Calculated properties

t-phase (P42/nmc) HfO$_2$ with Si dopants on 12.5% of cation sites filling adjacent cation planes in turn, planes normal to b in the polar phase, Hf$_{28}$Si$_4$O$_{64}$ cell at its equilibrium lattice parameters; DFT-LDA (remark: not checked against measurements); mean electronic dielectric constant 5.03
(Lu, Nb) co-doped monoclinic Hf$_{0.5}$Zr$_{0.5}$O$_2$ (P21/c) with 12.5% Lu and 12.5% Nb on the cation sites, zero stress, one Hf$_{12}$Zr$_{12}$Lu$_4$Nb$_4$O$_{64}$ special quasirandom structure (SQS); DFT-LDA (remark: not checked against measurements); mean electronic dielectric constant 5.32
P42/nmc tetragonal HfO$_2$, Be on 3.12% of cation sites, compensating O vacancies on 1.56% of O sites, lattice-matched to the polar phase's (001) plane under 0% biaxial strain, own minimum-energy orientation, cation disorder from a single Hf$_{31}$BeO$_{63}$ SQS; DFT-LDA (remark: not checked against measurements; the tetragonal cell is distorted, and is tetragonal only on average); mean electronic dielectric constant 5.06
tetragonal P42/nmc phase of HfO$_2$ with 4.69% of the O sublattice left vacant without charge compensation, Hf$_{32}$O$_{61}$ cell at its equilibrium lattice parameters; HSE (remark: not checked against measurements; the cell is held, and may deform if free); mean electronic dielectric constant 4.91
Pca21-phase Hf$_{0.5}$Zr$_{0.5}$O$_2$ doped with 6.25% Al and 3.12% Si (cation-site basis) and containing 1.56% compensating O vacancies (O-site basis), zero stress, one Zr$_{15}$Hf$_{14}$Al$_2$SiO$_{63}$ special quasirandom structure (SQS); HSE (remark: not checked against measurements; the polar phase is strongly distorted); mean electronic dielectric constant 4.42
(Y, Nb) co-doped monoclinic ZrO$_2$ (P21/c) with 12.5% Y and 12.5% Nb on the cation sites, zero stress, one Zr$_{24}$Y$_4$Nb$_4$O$_{64}$ special quasirandom structure (SQS); DFT-LDA (remark: not checked against measurements); mean electronic dielectric constant 5.41
La,F-codoped monoclinic HfO$_2$ (P21/c) with La on 3.12% of cation sites and F on 1.56% of anion sites, zero stress, one Hf$_{31}$LaO$_{63}$F special quasirandom structure (SQS); r²SCAN (remark: not checked against measurements); mean electronic dielectric constant 4.52
lanthanum- and hydrogen-doped tetragonal ZrO$_2$ (space group P42/nmc) with La on 6.25% of the cation sites and H on 3.12% of the anion sites, zero stress, one Zr$_{30}$La$_2$O$_{62}$H$_2$ special quasirandom structure (SQS); r²SCAN (remark: not checked against measurements); mean electronic dielectric constant 5.06
monoclinic (P21/c) ZrO2 with La on 12.5% of the cation sites and compensating vacancies on 3.12% of the O sites, with the dopants clustered on neighbouring sites, Zr$_{28}$La$_4$O$_{62}$ cell at its equilibrium lattice parameters; GGA-PBEsol (remark: not checked against measurements; a more distorted form of the stress-free monoclinic phase is lower); mean electronic dielectric constant 5.18
tetragonal (P42/nmc) Hf0.5Zr0.5O2 with Ge on 6.25% of the cation sites, clamped to the polar phase's (111) plane at +1% biaxial strain, in its own lowest orientation, one quasi-random Hf15Zr15Ge2O64 cell; GGA-PBEsol (remark: not checked against measurements; the tetragonal cell is distorted, and is tetragonal only on average); mean electronic dielectric constant 5.27
Ga,F-codoped monoclinic ZrO$_2$ (P21/c) with Ga on 6.25% of cation sites and F on 3.12% of anion sites, zero stress, one Zr$_{30}$Ga$_2$O$_{62}$F$_2$ special quasirandom structure (SQS); GGA-PBEsol (remark: not checked against measurements); mean electronic dielectric constant 5.18
Ga-doped m-Hf$_{0.5}$Zr$_{0.5}$O$_2$ (P21/c), 12.5 cat% Ga, with 3.12% compensating O vacancies, zero stress, one Hf$_{14}$Zr$_{14}$Ga$_4$O$_{62}$ special quasirandom structure (SQS); r²SCAN+rVV10 (remark: not checked against measurements); mean electronic dielectric constant 4.60